DFT results

## ordered PbSe0.25S0.75 (space group Pm-3m)
LDA results
ΔE_mix vs. Fm-3m PbSe and Fm-3m PbS: 9.556 meV per atom